compound  symmetry  theory  remark  excess enthalpy over a mechanical mixture of C2/m HgPb2Cl4 and C2/m HgPb2I4 [meV atom⁻¹]
HgPb2ICl3  Cm  r2SCAN meta-GGA  doubtful: the cell and its end members may not have kept one structure  3.100
HgPb2I3Cl  Cm  MACE-MPA-0 (machine-learned potential)  doubtful: the cell and its end members may not have kept one structure  3.168
HgPb2I2Cl2  Cm  vdW-DF-cx  doubtful: it includes the strain energy of another functional's geometry  -5.940